First-principles data

Formula & System & Theory & Remark & Contact hyperfine parameter for O-17 [MHz] & Oxygen-17 principal hyperfine parameter A of smallest magnitude [MHz] & Intermediate-magnitude principal value of the ¹⁷O hyperfine tensor [MHz] & Principal ¹⁷O HFCC (largest in magnitude) [MHz] \\
\hline
amorphous InGaZnO4 of low density (5.53 g/cm³) & O atom (neighbours Ga at 1.82 Å (which has 3 O), In at 2.18 Å (5 O), In at 2.18 Å (6 O); 3.13 Å from the defect) at an O vacancy (charge +1; the missing O was bonded to 3 In and 1 Ga; nearest metals In at 1.7 Å, Ga at 2.0 Å, In at 2.5 Å, In at 2.5 Å and Zn at 3.3 Å) & LAK on r²SCAN geometries & not checked against measurements; a learned potential made the glass; this form is never the stable one in HSE06 & -37.6 & -26.3 & -26.6 & -59.9 \\